DFT results

* BaAu2SnS4 (I222): r²SCAN+rVV10 density 6.23 g/cm³, energy above competing phases 24 meV/atom, cohesive energy 4.07 eV/atom; vs experimental value: BaAu2SnS4 (orthorhombic, C2221): density 6.34 g/cm³ (calculated from lattice parameters)
* α-Rh2O3, (0001) surface plane: r²SCAN surface energy 1.6 J/m2